Calculated properties

BLYP run on Pt5In intermetallic, slab model of the (010) surface, ~12 Å thick, outermost Pt replaced by Cu finished: work function φ = 3.47 eV